Simulation summary

formula; space group; case; functional; plasma energy in r2SCAN [eV]
orthorhombic Hf3Be2Ge2; Immm, no. 71; spin-orbit: if heavy; the bands' velocities (r2SCAN, with PBEsol's spin-orbit correction); 3.85